DFT results

Crystal, Space group, System, Theory, Remark, Result, observed
PtRh2V3, "P4/mmm, #123", -, SevenNet-0 (machine-learned potential), -, E_form -0.4 eV/atom, -
AlAgS2, "R-3m, #166", -, HSE06, -, length of lattice vector a 3.538 Å; c-axis lattice parameter 21.83 Å; volumetric mass density 4.189 g cm⁻³; avg. NN distance r_NN 2.374 Å; shortest center-to-vertex distance in the S coordination polyhedron 2.363 Å; longest S–neighbour distance in the first coordination sphere 2.408 Å, "AlAgS2 (chalcopyrite, I-42d): density = 3.94 g/cm³"
Ga2AlP3Ge3S3, "P31m, #157", -, rVV10, doubtful, CBM effective mass 0.29 m_e, -
NbRu5Si4, P4/mmm, -, PET-MAD-S 1.6 (machine-learned potential), -, atomic volume 13 A^3/atom, -
IrCuK2H6, "P-3m1, #164", -, HSE06, -, wavenumber of the lowest-lying optical phonon at the Brillouin zone centre (negative if imaginary) -31.89 cm⁻¹, -
In2ScYN4, "R3m, #160", "ε_[0001] = -2%, uniaxial", MS-PBEl, -, computed VBM–CBM gap 1.5 eV, -
FeYB, "P4/nmm, #129", -, PBEsol, doubtful: it relaxed to a cell whose proportions differ from the given one's by over 8%, density of states within about 0.4 eV of the Fermi energy 0.973 states/eV per atom; spin polarization near the Fermi level -21.52 %; largest single-site spin moment (m_max) 0.799 μB, -
AcCuOTe, P4/nmm, -, PBEsol, -, atomic volume 21 A^3/atom, -
Sn3HfO8, "Pmmm, #47", -, PBEsol, without LO-TO splitting, ω_max(Γ) 761 cm⁻¹, -
Ga3P2As, "C222, #21", -, HISS, -, computed VBM–CBM gap 2.3 eV, -
In4NP2As, "R3m, #160", -, PET-MAD-S 1.6 (machine-learned potential), -, wavenumber of the lowest-lying optical phonon at the Brillouin zone centre (negative if imaginary) 37.35 cm⁻¹, -
HgRuZr2, "P4/mmm, #123", -, LDA, -, atomic volume 18 A^3/atom, -